Calculated properties

DFT (PBEsol) run on Zr5AgSn3 (space group P6_3/mcm) finished: stiffness matrix element C33 = 219.9 GPa, stiffness matrix element C44 = 50.98 GPa, VRH Poisson's ratio = 0.280
MACE-MPA-0 (machine-learned potential) run on Pd6InSn (space group P-6m2) finished: formation energy = -0.47 eV per atom
DFT (r2SCAN) run on Ni2AgAl3 (space group P4/mmm) finished: mean atomic volume = 13.2 A^3/atom
DFT (r2SCAN) run on Cu4Si (space group I4/m), (110) surface, 4.0 Å film finished: work function = 4.23 eV
SCAN+rVV10 run on Pb3SSe2(0 1 0) surface (space group C2/c), 19.2 Å thick layer (remark: doubtful: it includes the strain energy of another functional's geometry) finished: surface energy = 0.52 J m⁻²
PET-MAD-S 1.6 (machine-learned potential) run on Cu4ZnCdGe2Te8 (space group C2) finished: B_0 = 50 GPa
DFT (PBEsol) run on MgSnFeF6 (space group C2), neutral O interstitial, 27-atom simulation cell finished: computed max. energy gap near E_F = 0.655 eV, computed ε(lowest unoccupied) − ε(highest occupied) = 0.000 eV
hybrid DFT (HSE06) run on Ca2LaGa6(10-10) surface (space group P6/mmm), 12.7 Å thick layer (remark: doubtful: it includes the strain energy of another functional's geometry) finished: surface energy = 1.22 J m⁻²
DFT (LDA) run on Fe2PdPt5 (space group I4/mmm) (remark: not the ground state) finished: θ_D from the mean sound velocity = 332.2 K
r2SCAN+D3(BJ) run on BaSr3Sb2O (space group I4mm), Cl replacing O, on 1 of 5 sublattice sites finished: computed max. energy gap near E_F = 1.173 eV, computed ε(lowest unoccupied) − ε(highest occupied) = 0.000 eV
AM05 run on CaNi6As4 (space group P-6m2), Zn replacing Ni (11-fold site), on 1 of 18 sublattice sites (remark: doubtful: it includes the strain energy of another functional's geometry) finished: ΔE_sub = 0.79 eV
r2SCAN+rVV10 run on Hf2Zr2FeNiAs2 (space group Pm) finished: mean atomic volume = 17.2 A^3/atom
DFT (PBEsol) run on uranium oxysulfide (space group P4/nmm) finished: unit-cell parameter a = 3.740 Å, c lattice constant = 6.620 Å [lab value: a = 3.84, c = 6.68 Å (tetragonal)]
DFT (r2SCAN) run on MgZn2O3 (space group Pmn2_1), neutral Zn antisite on the Mg site, 48-atom supercell, referenced to the pure elements finished: defect formation energy = 2.40 eV
PET-MAD-S 1.6 (machine-learned potential) run on LaCu2Ga3 (space group P6/mmm), neutral Cu interstitial, 36-atom supercell, referenced to the pure elements finished: defect formation energy = 1.88 eV
PET-OMat-S (machine-learned potential) run on TiNb2Mo (space group F-43m) finished: mean atomic volume = 17.1 A^3/atom
OFR2 run on MoRu4Al3 (space group P4/mmm), neutral Al vacancy (site 1 of 3), 32-atom cell finished: D(E) averaged from about 0.4 eV below to about 0.4 eV above E_F = 0.573 states/eV per atom
DFT (r2SCAN) run on Hf2Cr3Si (space group P6_3/mmc), Ge replacing Si, 25% Ge-doped finished: unit-cell parameter a = 4.966 Å, c lattice constant = 8.260 Å, avg. dopant–NN distance (6 neighbors) = 2.572 Å, relative variation of the volume per atom = 0.625 %
rVV10 run on VMn2Se3 (space group Pm), neutral Mn interstitial, 24-atom supercell, referenced to the pure elements finished: defect formation energy = 0.82 eV
PET-OMAD-S (machine-learned potential) run on Sr2MgIr4Ge3 (space group P-4m2), neutral Ir vacancy (site 1 of 3), 30-atom cell, from the pure elements finished: defect formation energy = 1.46 eV
DFT (r2SCAN) run on V2W (space group Fd-3m), Fe replacing W, 25% Fe-doped finished: D(E) averaged from about 0.4 eV below to about 0.4 eV above E_F = 0.677 states/eV per atom, spin polarisation near the Fermi level = 29.12 %, total spin moment m_s of the cell = 3.536 μ_B, highest spin magnetic moment among all atomic sites = 3.026 μ_B
DFT (PBEsol) run on In6AlGaAs2Sb6 (space group Cm) finished: formation energy = -0.09 eV per atom
hybrid DFT (HSE06) run on GaAl2N2P (space group P1), Ge substituting for Al (site 3 of 4), 1 in 8 finished: computed ε(lowest unoccupied) − ε(highest occupied) = 0.000 eV
PBEsol+DMFT run on Fe3Ga (space group Pm-3n) finished: largest long-lived d-shell local moment in the paramagnetic state = 1.501 μ_B, maximum short-time (τ = 0) d-shell moment = 2.212 μ_B
PBEsol+DMFT run on FeNi4Al(1 0 0) surface (space group C2/m), 11.4 Å thick layer finished: largest long-lived d-shell local moment in the paramagnetic state = 2.221 μ_B, maximum short-time (τ = 0) d-shell moment = 2.560 μ_B
WC run on BaAg2In2(1 0 0) surface (space group P4/nmm), 4.8 Å thick layer (remark: doubtful: it includes the strain energy of another functional's geometry) finished: surface energy = 0.81 J m⁻²
rMS-RPBEl run on ordered Hf0.75Zr0.25N (space group R3m), neutral missing N atom (site 3 of 4), 32-atom simulation cell finished: D(E) averaged from about 0.4 eV below to about 0.4 eV above E_F = 0.347 states/eV per atom
hybrid DFT (HSE06) run on ordered MgSe0.125Te0.875 (space group Pmm2) finished: mean atomic volume = 32.7 A^3/atom
hybrid DFT (HSE06) run on Ti6Sn2Pt (space group P-62m) finished: formation energy = -0.48 eV per atom
rVV10 run on HfV2SnS8 (space group Pm) finished: total magnetic moment per atom = 0.16 μB/atom
r2SCAN+D4 run on LaGaAl3 (space group I4mm), neutral La antisite on the Al site (4-fold site), 45-atom simulation cell finished: D(E) averaged from about 0.4 eV below to about 0.4 eV above E_F = 0.445 states/eV per atom
MACE-MPA-0 (machine-learned potential) run on Co3Pt4Ni2 (space group C2/m) (remark: without LO-TO splitting) finished: highest phonon wavenumber at q = 0 (without LO–TO splitting) = 219 cm^-1